Calculations on a freestanding sheet of ordered InSe$_{0.5}$S$_{0.5}$ (uniaxial strain of +4.8% parallel to the shortest primitive vector, no Poisson relaxation) with HSE06@PBE (remark: doubtful) yield a VBM depth below vacuum of 6.5 eV.

Calculations on a sheet of InGaS2 (on the lattice of InGaSe2) with revTPSS (remark: doubtful) yield a VBM depth below vacuum of 6.1 eV.

With GGA-PBEsol, we obtain for a freestanding sheet of tungsten diselenide (WSe$_2$) (keeping the WS$_2$ lattice) a VBM depth below vacuum of 5.0 eV.

Calculations on a sheet of Sn3PbO4 (+1.6% uniaxial strain in its plane, at right angles to a shortest lattice vector) with optB86b-vdW (remark: doubtful) yield a VBM depth below vacuum of 5.5 eV.

With LDA, we obtain for a freestanding sheet of GeBi$_2$Te$_4$ (remark: doubtful) a VBM depth below vacuum of 5.4 eV.

Calculations on a freestanding sheet of NbIrS$_4$ (keeping the TaNbS$_4$ lattice) with revPBE yield a VBM depth below vacuum of 4.9 eV.

Calculations on a sheet of Bi2S3 (+6% uniaxial strain along a shortest lattice vector) with GGA-PBE yield a VBM depth below vacuum of 6.4 eV.

Calculations on a freestanding sheet of ordered W$_{0.5}$Mo$_{0.5}$S$_2$ (-0.75% uniaxial strain along the shortest lattice vector) with SCAN yield a VBM depth below vacuum of 6.1 eV.